Relaxed structures from a DFT study of interstitial F at the 1/2⟨110⟩ 60° dislocation in Au (Fm-3m)

They can include metastable forms and reference structures, such as a clean host or a free molecule. Learned potentials proposed many of the starting structures, and made any amorphous part.

The defect in the perfect supercell (Au243F), relaxed in PBEsol with the first 27 atoms held:
244
Lattice="22.5026 0 1.4436 12.5015 21.2157 1.4436 0 0 8.6613" pbc="T T T"
Au 9.168 2.357 1.444
Au 5.834 4.715 1.444
Au 10.001 0 2.887
Au 11.668 2.357 2.887
Au 13.335 4.715 2.887
Au 20.002 7.072 2.887
Au 25.003 7.072 2.887
Au 21.669 9.429 2.887
Au 9.168 2.357 4.331
Au 5.834 4.715 4.331
Au 22.503 7.072 4.331
Au 10.001 0 5.774
Au 11.668 2.357 5.774
Au 13.335 4.715 5.774
Au 20.002 7.072 5.774
Au 25.003 7.072 5.774
Au 21.669 9.429 5.774
Au 9.168 2.357 7.218
Au 5.834 4.715 7.218
Au 22.503 7.072 7.218
Au 10.001 0 8.661
Au 11.668 2.357 8.661
Au 13.335 4.715 8.661
Au 20.002 7.072 8.661
Au 25.003 7.072 8.661
Au 21.669 9.429 8.661
Au 22.503 7.072 10.105
Au 7.511 0.008 1.445
Au 12.497 0.007 1.444
Au 2.542 0.066 1.445
Au 4.18 2.381 1.445
Au 14.165 2.37 1.443
Au 19.174 2.369 1.444
Au 10.834 4.705 1.442
Au 15.833 4.735 1.443
Au 7.496 7.054 1.439
Au 12.507 7.054 1.442
Au 17.504 7.083 1.444
Au 9.162 9.38 1.432
Au 14.169 9.441 1.439
Au 10.883 11.644 1.358
Au 15.832 11.794 1.441
Au 12.498 14.157 1.439
Au 17.491 0.05 1.452
Au 31.418 16.67 2.632
Au 5.02 0.017 2.893
Au 14.993 0.016 2.885
Au 1.669 2.374 2.892
Au 6.671 2.363 2.89
Au 16.663 2.389 2.886
Au 21.669 2.364 2.887
Au 3.332 4.718 2.89
Au 8.335 4.707 2.888
Au 18.338 4.724 2.886
Au 23.336 4.721 2.888
Au 10 7.047 2.886
Au 4.99 7.059 2.887
Au 15.002 7.086 2.884
Au 6.626 9.376 2.887
Au 11.679 9.382 2.883
Au 16.669 9.44 2.882
Au 26.658 9.422 2.884
Au 8.233 11.64 2.885
Au 13.325 11.797 2.88
Au 18.334 11.787 2.884
Au 23.334 11.78 2.888
Au 28.314 11.781 2.876
Au 9.985 13.669 2.871
Au 19.998 14.137 2.887
Au 24.998 14.134 2.89
Au 30.012 14.148 2.89
Au 14.999 14.157 2.877
F 10.098 15.878 2.899
Au 16.732 16.513 2.885
Au 21.67 16.497 2.889
Au 26.621 16.5 2.898
Au 12.144 16.677 2.857
Au 33.34 18.848 2.885
Au 18.366 18.873 2.888
Au 23.333 18.861 2.889
Au 28.321 18.877 2.887
Au 13.446 19.014 2.885
Au 2.501 0.002 4.333
Au 7.507 0.005 4.334
Au 12.497 0.007 4.329
Au 22.501 0.027 4.342
Au 17.493 0.05 4.315
Au 4.167 2.36 4.334
Au 14.164 2.369 4.329
Au 19.175 2.369 4.327
Au 10.834 4.705 4.332
Au 15.832 4.734 4.328
Au 20.839 4.719 4.33
Au 7.496 7.053 4.336
Au 12.509 7.054 4.328
Au 17.503 7.082 4.326
Au 9.16 9.38 4.339
Au 14.17 9.44 4.325
Au 19.172 9.428 4.327
Au 24.165 9.427 4.331
Au 15.833 11.793 4.32
Au 20.836 11.782 4.329
Au 25.831 11.782 4.332
Au 17.501 14.142 4.326
Au 22.501 14.134 4.33
Au 27.508 14.14 4.33
Au 12.496 14.158 4.307
Au 19.194 16.501 4.33
Au 24.148 16.498 4.332
Au 29.123 16.507 4.324
Au 15.885 18.888 4.34
Au 20.846 18.862 4.333
Au 25.828 18.869 4.33
Au 30.821 18.892 4.322
Au 32.512 21.209 4.326
Au 10.88 11.65 4.401
Au 14.328 16.509 4.401
Au 9.994 14.159 5.725
Au 11.657 16.51 5.723
Au 4.998 0.003 5.776
Au 14.992 0.022 5.765
Au 20.016 0.028 5.772
Au 1.669 2.358 5.775
Au 6.666 2.358 5.775
Au 16.661 2.397 5.767
Au 21.674 2.37 5.779
Au 3.335 4.716 5.775
Au 8.331 4.708 5.777
Au 18.337 4.731 5.77
Au 23.338 4.72 5.777
Au 5 7.072 5.777
Au 10 7.053 5.779
Au 15.007 7.082 5.767
Au 6.669 9.431 5.775
Au 11.691 9.379 5.791
Au 16.674 9.433 5.767
Au 26.657 9.422 5.779
Au 8.338 11.795 5.767
Au 13.352 11.796 5.779
Au 18.339 11.781 5.766
Au 23.334 11.78 5.775
Au 28.313 11.78 5.785
Au 15.008 14.131 5.78
Au 20.005 14.135 5.769
Au 24.997 14.133 5.774
Au 30.008 14.148 5.763
Au 16.733 16.5 5.793
Au 21.673 16.497 5.773
Au 26.621 16.499 5.761
Au 33.336 18.845 5.758
Au 13.332 18.855 5.764
Au 18.357 18.868 5.781
Au 23.336 18.861 5.772
Au 28.321 18.875 5.768
Au 31.391 16.677 6.019
Au 2.502 0.004 7.218
Au 7.506 0.006 7.216
Au 12.499 0.006 7.217
Au 17.481 0.094 7.216
Au 4.168 2.362 7.218
Au 14.167 2.368 7.217
Au 19.173 2.39 7.217
Au 10.834 4.703 7.217
Au 15.831 4.739 7.216
Au 20.839 4.724 7.218
Au 12.514 7.048 7.215
Au 7.501 7.075 7.217
Au 17.503 7.081 7.216
Au 9.172 9.435 7.216
Au 14.188 9.425 7.212
Au 19.172 9.428 7.215
Au 24.166 9.424 7.22
Au 10.835 11.798 7.209
Au 15.848 11.781 7.211
Au 20.834 11.78 7.216
Au 25.829 11.778 7.223
Au 17.521 14.129 7.212
Au 22.493 14.132 7.216
Au 27.484 14.125 7.219
Au 12.475 14.17 7.204
Au 14.168 16.502 7.208
Au 19.206 16.498 7.214
Au 24.141 16.495 7.214
Au 15.837 18.856 7.217
Au 20.85 18.862 7.219
Au 25.821 18.867 7.21
Au 12.507 21.209 7.217
Au 29.011 16.511 7.266
Au 30.785 19.003 7.257
Au 11.692 9.377 8.633
Au 13.351 11.795 8.638
Au 15.01 14.13 8.637
Au 16.742 16.501 8.63
Au 5.021 0.019 8.658
Au 14.991 0.024 8.665
Au 20.016 0.028 8.656
Au 1.671 2.377 8.659
Au 6.673 2.364 8.66
Au 16.662 2.398 8.664
Au 21.675 2.37 8.658
Au 3.337 4.725 8.659
Au 8.334 4.711 8.659
Au 18.337 4.731 8.664
Au 23.339 4.72 8.661
Au 5.003 7.075 8.659
Au 10.001 7.054 8.654
Au 15.006 7.082 8.664
Au 6.67 9.432 8.66
Au 16.675 9.434 8.661
Au 26.672 9.429 8.661
Au 8.34 11.795 8.663
Au 18.339 11.783 8.661
Au 23.33 11.777 8.662
Au 28.346 11.787 8.661
Au 20.006 14.135 8.664
Au 24.978 14.127 8.663
Au 9.997 14.157 8.689
Au 30.005 14.157 8.657
Au 11.661 16.509 8.68
Au 21.671 16.496 8.663
Au 26.577 16.496 8.663
Au 31.679 16.5 8.654
Au 13.336 18.855 8.664
Au 18.358 18.869 8.656
Au 23.339 18.86 8.661
Au 28.286 18.902 8.66
Au 33.331 18.859 8.652
Au 14.345 16.51 10.013
Au 22.503 0.028 10.092
Au 20.839 4.72 10.105
Au 19.172 9.428 10.104
Au 24.167 9.424 10.104
Au 20.834 11.781 10.106
Au 25.829 11.777 10.102
Au 17.503 14.142 10.1
Au 22.494 14.133 10.111
Au 27.486 14.126 10.102
Au 19.196 16.501 10.105
Au 24.141 16.495 10.11
Au 29.019 16.51 10.06
Au 15.889 18.891 10.095
Au 20.848 18.863 10.103
Au 25.82 18.868 10.11
Au 30.788 18.996 10.057

The defect in the perfect supercell (Au243F), relaxed in PBEsol with the first 33 atoms held:
244
Lattice="22.5026 0 1.4436 12.5015 21.2157 1.4436 0 0 8.6613" pbc="T T T"
Au 9.168 2.357 1.444
Au 5.834 4.715 1.444
Au 10.835 4.715 1.444
Au 8.334 4.715 2.887
Au 5.001 7.072 2.887
Au 15.002 7.072 2.887
Au 25.003 7.072 2.887
Au 21.669 9.429 2.887
Au 9.168 2.357 4.331
Au 5.834 4.715 4.331
Au 10.835 4.715 4.331
Au 19.169 9.429 4.331
Au 24.17 9.429 4.331
Au 20.836 11.787 4.331
Au 8.334 4.715 5.774
Au 5.001 7.072 5.774
Au 15.002 7.072 5.774
Au 25.003 7.072 5.774
Au 21.669 9.429 5.774
Au 9.168 2.357 7.218
Au 5.834 4.715 7.218
Au 10.835 4.715 7.218
Au 19.169 9.429 7.218
Au 24.17 9.429 7.218
Au 20.836 11.787 7.218
Au 8.334 4.715 8.661
Au 5.001 7.072 8.661
Au 15.002 7.072 8.661
Au 25.003 7.072 8.661
Au 21.669 9.429 8.661
Au 19.169 9.429 10.105
Au 24.17 9.429 10.105
Au 20.836 11.787 10.105
Au 2.526 0.015 1.448
Au 7.509 0.004 1.442
Au 12.496 0.004 1.444
Au 4.178 2.365 1.446
Au 14.164 2.361 1.443
Au 19.171 2.383 1.434
Au 15.831 4.725 1.443
Au 7.5 7.065 1.444
Au 12.503 7.066 1.444
Au 17.502 7.079 1.444
Au 9.167 9.414 1.445
Au 14.172 9.418 1.443
Au 10.832 11.763 1.435
Au 15.839 11.783 1.443
Au 17.477 0.073 1.486
Au 12.526 14.076 1.482
Au 14.247 16.5 1.482
Au 11.644 16.52 2.833
Au 0.005 0.008 2.887
Au 5.019 0.007 2.886
Au 10 0.004 2.886
Au 14.982 0.015 2.895
Au 19.979 0.076 2.912
Au 1.673 2.366 2.887
Au 6.675 2.362 2.888
Au 11.664 2.362 2.886
Au 16.659 2.383 2.897
Au 21.674 2.385 2.894
Au 3.336 4.719 2.887
Au 13.333 4.715 2.886
Au 18.333 4.732 2.885
Au 23.338 4.726 2.889
Au 10.001 7.064 2.887
Au 20.003 7.08 2.887
Au 6.665 9.417 2.889
Au 11.672 9.412 2.886
Au 16.67 9.428 2.885
Au 26.664 9.421 2.887
Au 8.328 11.76 2.894
Au 13.345 11.762 2.894
Au 18.34 11.782 2.885
Au 23.33 11.782 2.888
Au 28.315 11.757 2.887
Au 10.021 14.073 2.908
Au 15.02 14.13 2.894
Au 20.002 14.14 2.887
Au 24.986 14.137 2.89
Au 29.94 14.059 2.884
Au 16.697 16.498 2.895
Au 21.665 16.499 2.889
Au 26.641 16.492 2.88
Au 13.416 18.863 2.909
Au 18.353 18.861 2.885
Au 23.325 18.861 2.887
Au 28.251 18.861 2.93
Au 31.514 16.304 3.057
Au 33.484 19.065 3.058
Au 2.526 0.015 4.324
Au 7.509 0.003 4.331
Au 12.488 0.01 4.331
Au 4.177 2.365 4.328
Au 14.157 2.369 4.331
Au 19.152 2.396 4.333
Au 15.831 4.726 4.331
Au 20.836 4.733 4.331
Au 7.499 7.065 4.33
Au 12.503 7.063 4.33
Au 17.501 7.081 4.331
Au 22.505 7.08 4.331
Au 9.167 9.411 4.331
Au 14.173 9.418 4.33
Au 10.851 11.748 4.329
Au 15.846 11.775 4.33
Au 25.826 11.779 4.334
Au 17.514 14.134 4.33
Au 22.494 14.141 4.331
Au 27.476 14.13 4.339
Au 12.51 14.164 4.328
Au 14.157 16.486 4.327
Au 19.179 16.5 4.33
Au 24.151 16.497 4.331
Au 30.856 18.843 4.285
Au 15.881 18.855 4.329
Au 20.841 18.86 4.33
Au 25.805 18.861 4.343
Au 29.085 16.499 4.357
Au 13.418 18.861 5.748
Au 5.017 0.007 5.772
Au 10 0.003 5.775
Au 14.982 0.014 5.767
Au 0.062 0.084 5.778
Au 19.981 0.071 5.755
Au 1.688 2.387 5.775
Au 6.674 2.361 5.774
Au 11.664 2.362 5.776
Au 16.658 2.383 5.767
Au 21.675 2.384 5.768
Au 3.339 4.723 5.774
Au 13.334 4.716 5.776
Au 18.332 4.732 5.775
Au 23.338 4.727 5.773
Au 10.001 7.064 5.774
Au 20.003 7.08 5.775
Au 6.665 9.418 5.773
Au 11.67 9.412 5.776
Au 16.67 9.429 5.775
Au 26.668 9.425 5.775
Au 8.328 11.76 5.768
Au 13.344 11.761 5.764
Au 18.34 11.782 5.776
Au 23.329 11.782 5.775
Au 28.33 11.779 5.775
Au 10.023 14.069 5.75
Au 15.021 14.129 5.766
Au 20.002 14.14 5.776
Au 24.983 14.137 5.776
Au 29.997 14.137 5.775
Au 11.648 16.517 5.819
Au 16.698 16.498 5.763
Au 21.662 16.499 5.776
Au 26.623 16.504 5.777
Au 31.671 16.506 5.774
Au 18.353 18.862 5.774
Au 23.324 18.859 5.775
Au 28.346 18.874 5.778
Au 33.335 18.855 5.775
Au 29.993 21.196 5.776
Au 2.53 0.004 7.217
Au 7.508 0.003 7.218
Au 12.496 0.005 7.218
Au 17.475 0.069 7.179
Au 4.181 2.364 7.217
Au 14.164 2.362 7.218
Au 19.171 2.382 7.227
Au 15.831 4.726 7.219
Au 20.837 4.731 7.217
Au 7.5 7.066 7.218
Au 12.502 7.066 7.217
Au 17.501 7.078 7.217
Au 22.504 7.079 7.217
Au 9.168 9.414 7.217
Au 14.172 9.419 7.218
Au 10.832 11.762 7.228
Au 15.839 11.783 7.218
Au 25.826 11.78 7.216
Au 12.525 14.072 7.175
Au 17.506 14.14 7.218
Au 22.494 14.14 7.22
Au 27.478 14.13 7.214
Au 14.252 16.499 7.175
Au 19.179 16.498 7.219
Au 24.15 16.499 7.221
Au 29.089 16.497 7.198
Au 15.863 18.868 7.226
Au 20.838 18.86 7.217
Au 25.806 18.861 7.21
Au 30.859 18.841 7.271
Au 31.526 16.298 8.492
Au 33.492 19.053 8.493
Au 28.255 18.86 8.623
Au 5.017 0.008 8.662
Au 10.003 0.002 8.661
Au 14.995 0.006 8.663
Au 0.061 0.085 8.656
Au 1.688 2.387 8.659
Au 6.674 2.361 8.661
Au 11.666 2.36 8.662
Au 16.658 2.381 8.662
Au 21.662 2.383 8.661
Au 3.338 4.723 8.662
Au 13.333 4.714 8.662
Au 18.333 4.731 8.661
Au 23.338 4.728 8.661
Au 10.001 7.065 8.662
Au 20.003 7.079 8.661
Au 6.666 9.416 8.662
Au 11.67 9.413 8.661
Au 16.67 9.43 8.661
Au 26.666 9.422 8.661
Au 8.341 11.762 8.662
Au 13.345 11.763 8.661
Au 18.338 11.784 8.661
Au 23.33 11.783 8.662
Au 28.316 11.758 8.664
Au 15.007 14.139 8.66
Au 19.999 14.141 8.663
Au 24.986 14.136 8.661
Au 29.943 14.061 8.667
Au 10.007 14.165 8.663
Au 11.937 16.323 8.652
Au 16.698 16.497 8.661
Au 21.665 16.499 8.662
Au 26.641 16.491 8.672
Au 13.33 18.848 8.661
Au 18.352 18.861 8.66
Au 23.324 18.86 8.662
Au 20.836 4.73 10.105
Au 22.504 7.078 10.105
Au 25.822 11.78 10.106
Au 17.506 14.139 10.105
Au 22.495 14.141 10.106
Au 27.473 14.14 10.106
Au 19.179 16.499 10.104
Au 24.152 16.498 10.106
Au 29.174 16.513 10.106
F 32.502 17.682 10.109
Au 15.862 18.869 10.094
Au 20.838 18.86 10.105
Au 25.805 18.862 10.106
Au 30.564 19.038 10.112
Au 32.497 21.195 10.104

The defect in the perfect supercell (Au243F), relaxed in PBEsol with the first 33 atoms held:
244
Lattice="22.5026 0 1.4436 12.5015 21.2157 1.4436 0 0 8.6613" pbc="T T T"
Au 7.501 7.072 1.444
Au 12.502 7.072 1.444
Au 8.334 4.715 2.887
Au 5.001 7.072 2.887
Au 10.001 7.072 2.887
Au 16.669 9.429 2.887
Au 21.669 9.429 2.887
Au 20.002 14.144 2.887
Au 7.501 7.072 4.331
Au 12.502 7.072 4.331
Au 19.169 9.429 4.331
Au 24.17 9.429 4.331
Au 20.836 11.787 4.331
Au 8.334 4.715 5.774
Au 5.001 7.072 5.774
Au 10.001 7.072 5.774
Au 16.669 9.429 5.774
Au 21.669 9.429 5.774
Au 20.002 14.144 5.774
Au 7.501 7.072 7.218
Au 12.502 7.072 7.218
Au 19.169 9.429 7.218
Au 24.17 9.429 7.218
Au 20.836 11.787 7.218
Au 8.334 4.715 8.661
Au 5.001 7.072 8.661
Au 10.001 7.072 8.661
Au 16.669 9.429 8.661
Au 21.669 9.429 8.661
Au 20.002 14.144 8.661
Au 19.169 9.429 10.105
Au 24.17 9.429 10.105
Au 20.836 11.787 10.105
Au 2.555 0.029 1.444
Au 7.515 0.007 1.437
Au 12.495 0.013 1.436
Au 17.49 0.032 1.432
Au 19.181 2.348 1.433
Au 4.191 2.375 1.441
Au 9.173 2.364 1.439
Au 14.163 2.374 1.437
Au 5.84 4.722 1.443
Au 10.831 4.721 1.441
Au 15.831 4.744 1.439
Au 17.507 7.077 1.441
Au 9.166 9.412 1.443
Au 14.17 9.441 1.442
Au 10.848 11.742 1.441
Au 15.839 11.79 1.441
Au 12.494 14.153 1.44
Au 14.169 16.512 1.435
Au 11.315 19.034 1.42
Au 5.027 0.011 2.884
Au 10.004 0.007 2.877
Au 14.988 0.018 2.875
Au 1.671 2.358 2.88
Au 6.677 2.364 2.884
Au 11.666 2.369 2.88
Au 16.663 2.406 2.867
Au 21.671 2.383 2.89
Au 3.335 4.717 2.885
Au 13.33 4.726 2.883
Au 18.345 4.724 2.878
Au 23.34 4.731 2.886
Au 14.999 7.087 2.884
Au 20.007 7.076 2.884
Au 25.002 7.075 2.888
Au 6.66 9.415 2.892
Au 11.677 9.414 2.885
Au 26.659 9.416 2.887
Au 8.326 11.743 2.896
Au 28.293 11.736 2.886
Au 13.339 11.797 2.884
Au 18.339 11.784 2.885
Au 23.331 11.784 2.887
Au 29.901 14 2.884
Au 15.003 14.147 2.879
Au 24.997 14.14 2.884
Au 31.654 16.026 2.876
Au 11.666 16.515 2.868
Au 16.67 16.498 2.881
Au 21.669 16.494 2.882
Au 26.675 16.498 2.882
F 31.771 18.235 2.895
Au 18.364 18.86 2.879
Au 23.317 18.858 2.88
Au 28.291 18.865 2.877
Au 10.049 14.008 2.961
Au 13.501 18.865 2.957
Au 7.52 0.007 4.323
Au 12.489 0.011 4.316
Au 4.168 2.361 4.323
Au 9.174 2.364 4.326
Au 14.161 2.38 4.317
Au 19.187 2.383 4.323
Au 5.835 4.718 4.328
Au 10.833 4.72 4.33
Au 20.843 4.726 4.329
Au 15.83 4.751 4.32
Au 17.507 7.083 4.325
Au 22.506 7.077 4.33
Au 9.167 9.417 4.336
Au 14.173 9.437 4.324
Au 10.859 11.738 4.349
Au 15.843 11.786 4.326
Au 25.823 11.78 4.334
Au 17.507 14.137 4.324
Au 22.5 14.139 4.329
Au 27.478 14.139 4.339
Au 12.522 14.153 4.339
Au 14.178 16.486 4.338
Au 19.173 16.496 4.322
Au 24.164 16.492 4.325
Au 29.175 16.506 4.319
Au 15.906 18.856 4.345
Au 20.842 18.858 4.321
Au 25.789 18.858 4.312
Au 12.503 21.211 4.313
Au 32.507 21.2 4.312
Au 17.454 0.142 4.366
Au 30.563 19.031 4.574
Au 31.665 16.517 5.728
Au 33.33 18.866 5.725
Au 5.027 0.011 5.759
Au 10.008 0.006 5.767
Au 14.954 0.044 5.767
Au 20 0 5.763
Au 21.678 2.349 5.766
Au 1.672 2.36 5.765
Au 6.676 2.364 5.765
Au 11.67 2.367 5.769
Au 16.651 2.449 5.768
Au 3.336 4.719 5.768
Au 13.334 4.725 5.771
Au 18.343 4.744 5.768
Au 23.341 4.714 5.768
Au 14.998 7.092 5.771
Au 20.008 7.08 5.772
Au 25.005 7.073 5.772
Au 6.667 9.434 5.774
Au 11.682 9.408 5.772
Au 26.669 9.43 5.777
Au 8.338 11.796 5.772
Au 13.358 11.782 5.772
Au 18.34 11.784 5.773
Au 23.332 11.782 5.775
Au 28.337 11.79 5.774
Au 15.018 14.135 5.771
Au 24.995 14.136 5.776
Au 10.002 14.157 5.769
Au 30.007 14.155 5.767
Au 11.645 16.527 5.765
Au 16.689 16.485 5.768
Au 21.662 16.493 5.767
Au 26.651 16.485 5.771
Au 13.339 18.858 5.763
Au 18.376 18.858 5.764
Au 23.31 18.856 5.763
Au 28.181 18.869 5.818
Au 15.008 21.213 5.764
Au 2.558 0.031 7.198
Au 7.517 0.008 7.207
Au 12.488 0.011 7.217
Au 17.456 0.138 7.166
Au 4.191 2.376 7.206
Au 9.174 2.363 7.211
Au 14.161 2.381 7.218
Au 19.186 2.383 7.207
Au 5.841 4.722 7.213
Au 10.832 4.72 7.215
Au 20.845 4.726 7.208
Au 15.83 4.752 7.217
Au 17.506 7.083 7.218
Au 22.506 7.077 7.214
Au 9.166 9.418 7.211
Au 14.172 9.437 7.221
Au 10.86 11.737 7.191
Au 15.845 11.786 7.22
Au 25.838 11.787 7.216
Au 17.508 14.139 7.219
Au 22.496 14.136 7.216
Au 27.512 14.146 7.215
Au 12.52 14.152 7.199
Au 14.179 16.485 7.195
Au 19.173 16.497 7.217
Au 24.146 16.487 7.213
Au 29.172 16.516 7.213
Au 15.911 18.857 7.182
Au 20.84 18.857 7.211
Au 25.745 18.855 7.213
Au 30.849 18.858 7.209
Au 12.506 21.212 7.213
Au 21.674 2.384 8.64
Au 8.328 11.742 8.649
Au 10.05 14.005 8.578
Au 13.513 18.867 8.569
Au 28.187 18.868 8.611
Au 5.035 0.016 8.652
Au 10.001 0.007 8.655
Au 14.99 0.019 8.656
Au 0.116 0.154 8.651
Au 1.712 2.422 8.653
Au 6.681 2.366 8.655
Au 11.666 2.368 8.657
Au 16.661 2.406 8.665
Au 3.348 4.737 8.657
Au 13.331 4.727 8.659
Au 18.344 4.723 8.656
Au 23.343 4.734 8.652
Au 15 7.088 8.66
Au 20.007 7.076 8.659
Au 25.007 7.082 8.657
Au 6.661 9.416 8.656
Au 11.675 9.414 8.661
Au 26.672 9.433 8.659
Au 13.338 11.797 8.659
Au 18.34 11.783 8.662
Au 23.333 11.782 8.659
Au 28.338 11.792 8.659
Au 15.002 14.148 8.662
Au 24.994 14.136 8.655
Au 30.009 14.155 8.662
Au 11.666 16.514 8.662
Au 16.672 16.498 8.655
Au 21.662 16.494 8.662
Au 26.652 16.485 8.654
Au 31.668 16.516 8.693
Au 18.365 18.86 8.655
Au 23.31 18.855 8.659
Au 33.333 18.866 8.683
Au 30.584 19.027 9.848
Au 20.839 4.72 10.098
Au 22.504 7.078 10.102
Au 25.824 11.78 10.1
Au 17.503 14.142 10.102
Au 22.5 14.139 10.104
Au 27.479 14.14 10.09
Au 19.166 16.496 10.101
Au 24.166 16.493 10.102
Au 29.179 16.506 10.107
Au 15.902 18.87 10.097
Au 20.839 18.857 10.098
Au 25.789 18.859 10.11
Au 32.511 21.203 10.101
